crystal; space group; system; method; remark; result
bare TiN (100) substrate; -; "O atom (bonded to C, and to Ti of the surface; O-C 1.17 Å, O-surface Ti 2.45 Å; one of 3 alike) of intact adsorbed W(CO)6, adsorbate coverage of 0.86 per nm²"; r2SCAN on r2SCAN+rVV10 geometries; -; "ground-state partial charge on O from Bader analysis -1.23 e; q_Bader(O) with the core hole (hole charge included) -0.79 e; screening electrons gained by the adsorbate with the core hole (Bader count, which overstates charge transfer) 0.82; full span of initial-state O 1s XPS shifts within the set of like atoms (highest − lowest) 0.13 eV"
baddeleyite-type hafnium dioxide; -; Mg_Hf–V_O pair, q = 0, 3-fold coordinated O site, host O–Hf bond lengths 2.04–2.14 Å; DFT-r2SCAN; -; "net Bader charge of one oxygen atom located 3.3 Å from the centre of the defect -1.36 e; net Bader charge of one hafnium atom located 3.7 Å from the centre of the defect 2.65 e; net Bader charge of one hafnium atom located 4.3 Å from the centre of the defect 2.65 e; net Bader charge of one oxygen atom located 5.2 Å from the centre of the defect -1.33 e; net Bader charge of one hafnium atom located 5.3 Å from the centre of the defect 2.65 e"
sapphire (aluminium oxide); -; Ga_Al–H_i pair, in the q = +1 charge state; DFT-r2SCAN; -; "net Bader charge of one oxygen atom located 0.9 Å from the centre of the defect -1.54 e; net Bader charge of one oxygen atom located 1.8 Å from the centre of the defect -1.60 e; net Bader charge of one aluminum atom located 2.0 Å from the centre of the defect 2.52 e; net Bader charge of one aluminum atom located 2.1 Å from the centre of the defect 2.52 e; net Bader charge of one oxygen atom located 2.2 Å from the centre of the defect -1.56 e; net Bader charge of one oxygen atom located 2.3 Å from the centre of the defect -1.61 e"
α-cristobalite SiO2(101) with 4.9 single silanols per nm²; -; "surface O atom (bonded to H and Si, and to Al of the adsorbate; donating an H bond to O; level with the adsorbate-free surface's top heavy atom) beside intact adsorbed Al2Cl6, coverage 0.61 per nm²"; r2SCAN on r2SCAN+rVV10 geometries; "partly dissociated, with a bond stretched by over 18%; at best metastable, as a reacted form is lower"; "ground-state partial charge on O from Bader analysis -1.55 e; q_Bader(O) with the core hole (hole charge included) -0.94 e"
Si(111) with a full monolayer of CH3 in on-top sites; -; "O atom (in CO2; bonded to C) of reacted CO2 (turned into C2H3O2 (with CH3 from the slab, on Si)), adsorbate coverage of 0.87 per nm²"; r2SCAN on r2SCAN+rVV10 geometries; other products may be lower; ground-state partial charge on O from Bader analysis -1.21 e
InGaZnO4 (indium gallium zinc oxide); P2/m; Al_Zn–V_In pair, Ga/Zn row ordering, q = -2, In site with 6 In–O bonds of 2.15–2.21 Å; DFT-r2SCAN; -; "net Bader charge of one oxygen atom located 3.3 Å from the centre of the defect -1.28 e; In Bader charge averaged over 2 atoms located 3.6 Å from the center of the defect 1.94 e; net Bader charge of one oxygen atom located 3.9 Å from the centre of the defect -1.34 e; net Bader charge of one oxygen atom located 4.0 Å from the centre of the defect -1.26 e; In Bader charge averaged over 2 atoms located 4.4 Å from the center of the defect 1.94 e"
bixbyite indium sesquioxide; -; N_O–V_In pair, q = +2, 6-fold coordinated In site, host In–O bond lengths 2.13–2.23 Å; DFT-r2SCAN; -; "net Bader charge of one oxygen atom located 1.9 Å from the centre of the defect -0.73 e; net Bader charge of one oxygen atom located 2.0 Å from the centre of the defect -0.71 e; O Bader charge averaged over 2 atoms located 2.5 Å from the center of the defect -1.23 e; In Bader charge averaged over 2 atoms located 3.1 Å from the center of the defect 1.87 e; O Bader charge averaged over 2 atoms located 3.2 Å from the center of the defect -1.25 e; net Bader charge of one indium atom located 3.2 Å from the centre of the defect 1.86 e"
wurtzite zinc monoxide; -; F_O–Li_Zn pair, charge 0, atom: O with 1 Li at 1.93 Å and 3 Zn at 1.93 to 1.94 Å, 1.9 Å from the defect; DFT-r2SCAN; -; "ground-state q_Bader(O) -1.30 e; change in O Bader charge relative to the perfect crystal -0.03 e"
β-Ga2O3; C2/m; Zn on Ga's site next to interstitial H, charge 0, on the Ga site with 4 O at 1.84 to 1.87 Å; DFT-r2SCAN; -; "O Bader charge averaged over 2 atoms located 2.9 Å from the center of the defect -1.31 e; net Bader charge of one gallium atom located 2.9 Å from the centre of the defect 1.99 e; net Bader charge of one gallium atom located 3.0 Å from the centre of the defect 1.90 e; net Bader charge of one oxygen atom located 3.6 Å from the centre of the defect -1.31 e; net Bader charge of one gallium atom located 3.7 Å from the centre of the defect 1.90 e; net Bader charge of one gallium atom located 3.8 Å from the centre of the defect 1.90 e"
TiSi2 (titanium disilicide); Fddd; O at a vacancy trap on the Si sublattice, O coordinated by 1 Si and 2 Ti; DFT-r2SCAN; -; "net Bader charge of oxygen -1.47 e; O Bader volume 11.4 Å³"
MgO (magnesium monoxide); Fm-3m; V_Mg–V_O pair, in the q = 0 charge state; DFT-r2SCAN; -; "net Bader charge of one oxygen atom located 3.7 Å from the centre of the defect -1.67 e; net Bader charge of one magnesium atom located 5.3 Å from the centre of the defect 1.66 e"
TiN(111)/HfO2(001)/TiN(111) heterostructure with HfO2 in the monoclinic phase; -; "O atom (bonded to 3 Hf at 2.00 to 2.14 Å; 3.1 Å into the monoclinic HfO2(001) from the electrode's outer plane) in a stack"; DFT-r2SCAN; one small model of the interface; "Bader partial charge q of oxygen (ground state) -1.35 e; number of electrons gained by the core-ionized atom in bands within ~1 eV of EF -0.01"
β-Si3N4(0001) surface with 6.0 NH2 and 6.0 NH groups per nm²; -; "O atom (bonded to C and Hf; one of 4 alike) of intact adsorbed Hf(OEt)4, adsorbate coverage of 0.67 per nm²"; r2SCAN on r2SCAN+rVV10 geometries; -; "ground-state partial charge on O from Bader analysis -1.24 e; q_Bader(O) with the core hole (hole charge included) -0.71 e; screening electrons gained by the adsorbate with the core hole (Bader count, which overstates charge transfer) 0.07; full span of initial-state O 1s XPS shifts within the set of like atoms (highest − lowest) 0.39 eV"
Ir(111)-(2×2)-O (θ = 1/4, fcc sites); -; "surface O atom (bonded to Ir, and to Si of the adsorbate; 0.8 Å above the adsorbate-free surface's top heavy atom) beside reacted SiCl4 (split into Cl3Si (on Ir and O) and Cl (on Ir)), adsorbate coverage of 0.98 per nm²"; r2SCAN on r2SCAN+rVV10 geometries; other products may be lower; "ground-state partial charge on O from Bader analysis -1.35 e; q_Bader(O) with the core hole (hole charge included) -0.84 e"
pristine CoSi2(111) terminated by a complete Si–Co–Si triple layer; -; "O atom (in C2CoNO3; bonded to N) of reacted Co(CO)3(NO) (split into C2CoNO3 (on Co and Si) and CO (on Co)), adsorbate coverage of 0.91 per nm²"; r2SCAN on r2SCAN+rVV10 geometries; other products may be lower; "ground-state partial charge on O from Bader analysis -0.46 e; q_Bader(O) with the core hole (hole charge included) -0.46 e; screening electrons gained by the adsorbate with the core hole (Bader count, which overstates charge transfer) 0.89"
(2×2)-O_hcp/Ru(0001) at θ_O = 0.25; -; "surface O atom (bonded to 3 Ru, and to B of the adsorbate; 0.1 Å above the adsorbate-free surface's top heavy atom) beside intact adsorbed BMe3, adsorbate coverage of 0.99 per nm²"; r2SCAN on r2SCAN+rVV10 geometries; -; "ground-state partial charge on O from Bader analysis -1.07 e; q_Bader(O) with the core hole (hole charge included) -0.76 e"